Calculated properties

With PBEsol, we obtain for the band of the bend of SiH bonded to three Si (4 modes per cell) at the reacting site before the step Br* + H* → HBr(g) (at two bonded surface atoms (Ge-Br and Ge-H)) on otherwise hydrogen-covered silicon (110) face (cell covering 1.3 square nanometres) an ω_harm (intensity-weighted mean) of 584 1/cm.
With RPBE at r2SCAN's lattice, we obtain for the P_N–Ge_Ga center in wurtzite GaN (charge +1, Cs symmetry, local vibrational mode: the 3rd highest of 3, in a phonon gap) (remark: its lab check passed, but had no case like this) a harmonic vibrational frequency of 461 1/cm.
Calculations on the band of the skeletal bend at C bonded to two C, N and two W (mixed with the symmetric W-C stretch of C bonded to two C, N and two W; the 3rd highest in wavenumber of 3 such; one mode per cell) at the reacting site after the step aniline → NHPh* + H* (aniline dissociates at a bond to H) on uncovered (110) face of tungsten (cell covering 1.1 square nanometres) with r2SCAN+rVV10 (remark: such values missed their lab check in r2SCAN+rVV10; the product may have lower forms) yield a harmonic frequency of 351 1/cm and a harmonic frequency with H replaced by D of 341 1/cm.
Calculations on the band of the bend of OH bonded to Si (mixed with the Si-O stretch of OH bonded to Si; motion of the slab's own bonds; one mode per cell) at the reacting site before the step O-SiMe3* + SiH2(NEt2)2 → O-SiH2(NEt2)* + SiMe3(NEt2) (earlier: SiMe3(NMe2) binds at O-H and loses NMe2 as HNMe2) on (101)-oriented alpha-cristobalite SiO₂ with 4.9 Q3 Si-OH surface sites per nm² (cell covering 1.6 square nanometres) with rev-vdW-DF2 (remark: such values missed their lab check in r2SCAN+rVV10) yield a harmonic frequency of 974 1/cm.
Calculations on a gain peak (mostly the antisymmetric C-H stretch of CH3 bonded to Si; the higher in wavenumber of 2 such) in the infrared difference spectrum (after less before, reacting groups only, field normal to the surface, 20 cm-1 line width) of the step SiMe3(NMe2) → SiMe3* + NMe2* on uncovered (100) face of copper (cell covering 1.0 square nanometres) with r2SCAN+rVV10 (remark: such values missed their lab check in r2SCAN+rVV10; the product may have lower forms) yield a harmonic frequency of 3066 1/cm.
With HSE06 at r2SCAN's lattice, we obtain for the N_O–B_Mg center in rock-salt MgO (charge 0, Cs symmetry, local vibrational mode: the 3rd highest of 4) (remark: its lab check passed, but had no case like this) a harmonic vibrational frequency of 840 1/cm.
With PBEsol, we obtain for the band of the antisymmetric Si-N stretch of NH bonded to two Si (2 modes per cell) at the reacting site after the step N-H* + HfI4 → N-HfI3* + HI on β-Si₃N₄(0001) with 6.0 NH₂/nm² and 6.0 NH/nm² (cell covering 1.5 square nanometres) (remark: such values missed their lab check in r2SCAN+rVV10; the product may have lower forms) an ω_harm (intensity-weighted mean) of 935 1/cm.
Calculations on the band of the rock of CH3 bonded to Mo and Si (mixed with the rock of CH3 bonded to Si; the higher in wavenumber of 2 such; one mode per cell) at the reacting site before the step F* + SiMe3* → SiMe3F (earlier: SiMe3F dissociates at its bond to F) on uncovered (110) face of molybdenum (cell covering 1.1 square nanometres) with rev-vdW-DF2 (remark: such values missed their lab check in r2SCAN+rVV10) yield a harmonic frequency of 823 1/cm.
With RPBE at r2SCAN's lattice, we obtain for the N_O–Ge_Y center in cubic Y₂O₃ (Ia3̄) (charge +1, C1 symmetry, local vibrational mode: the highest of 4) (remark: its lab check passed, but had no case like this) a harmonic vibrational frequency of 646 1/cm.
With r2SCAN+rVV10, we obtain for the band of the symmetric Ru-C stretch of CH2 bonded to C and two Ru (mixed with the skeletal bend at CH2 bonded to C and two Ru; one mode per cell) at the reacting site after the step ZnEt2 → ZnEt* + Et* on Ru(0001), with a quarter layer of O in hcp hollows (2×2) (cell covering 1.0 square nanometres) (remark: such values missed their lab check in r2SCAN+rVV10; the product may have lower forms) a harmonic frequency of 396 1/cm and a harmonic frequency with H replaced by D of 347 1/cm.
With rev-vdW-DF2, we obtain for the band of the Ga-F stretch of F bonded to Ga and W (mixed with the Zn-O stretch of OH bonded to two Zn; one mode per cell) at the reacting site after the step O-H* + WF6 → O-WF5* + HF on amorphous InGaZnO₄ surface model (OH coverage = 6.9 nm⁻²) (cell covering 1.2 square nanometres) (remark: such values missed their lab check in r2SCAN+rVV10; one small patch, and a learned potential made the glass; the product may have lower forms; less sure, as it couples to atoms that were held) a harmonic frequency of 449 1/cm.
With PBEsol, we obtain for the band of the skeletal bend at CH bonded to two C and Ru (mixed with the antisymmetric Ru-C stretch of CH bonded to two C and Ru; the lower in wavenumber of 2 such; 2 modes per cell) at the reacting site after the step RuCp2 → Ru(C5H5)* + C5H5* on uncovered (111) face of iridium (cell covering 1.0 square nanometres) (remark: such values missed their lab check in r2SCAN+rVV10; the product may have lower forms) an ω_harm (intensity-weighted mean) of 561 1/cm.
Calculations on the Hᵢ–N_P center in zinc-blende InP (charge 0, C3v symmetry, local vibrational mode: the 2nd highest of 4, a bend or wag of H across its bond to N, 2-fold degenerate) with r2SCAN yield a harmonic vibrational frequency of 877 1/cm, an ω_harm (64-site cell, 1 k-point) of 882 1/cm, a harmonic wavenumber with deuterium substituted for the hydrogen atom of the defect of 639 1/cm and a harmonic LVM frequency (defect nitrogen as ¹⁵N instead of ¹⁴N) of 876 1/cm.
Calculations on the C_N–B_Al center in wurtzite AlN (P6₃mc) (charge +2, Cs symmetry, local vibrational mode: the highest of 2, shared by the defect's B and C) with r2SCAN yield a harmonic vibrational frequency of 1181 1/cm, a harmonic vibrational frequency with the defect's ¹¹B replaced by ¹⁰B of 1216 1/cm and a harmonic LVM frequency (defect carbon as ¹³C instead of ¹²C) of 1165 1/cm.
With RPBE at r2SCAN's lattice, we obtain for the Si_Al–C_Al center in alpha-Al₂O₃ (charge +1, C3 symmetry, local vibrational mode: the only one, 2-fold degenerate) (remark: its lab check passed, but had no case like this) a harmonic vibrational frequency of 1091 1/cm.
With PBEsol at r2SCAN's lattice, we obtain for the Hᵢ–Y_La center in hexagonal La₂O₃ (P3̄m1) (charge +1, C1 symmetry, local vibrational mode: the highest of 3, mainly a stretch of O-H) (remark: rough, as the stretch pulls hard on its neighbours) a harmonic vibrational frequency of 3129 1/cm.